First-principles data

Formula & System & Functional & Remark & Interatomic distance between the newly bonded N and H atoms in the product [angstrom] \\
\hline
single-silanol-terminated (101) surface of α-cristobalite SiO2 with a hydroxyl density of 4.9 nm⁻² & etch step (*NH)SiF(CH3)2 + HF(g) + NH3(g) → *NH2 + NH3(g) + SiF2(CH3)2(g) (HF breaking the last Si-N back bond, with NH3 as the proton's relay), 1.63 nm² cell & r2SCAN+rVV10 & - & 1.01 \\
AlN(10-10) with all outermost Al and N atoms singly capped by F and H respectively & etch step *NH + HCl(g) → Cl (on 1 Al) + *NH-H (HCl splitting its H-Cl bond), 0.93 nm² cell & r2SCAN+rVV10 & the product has a lower form & 1.03 \\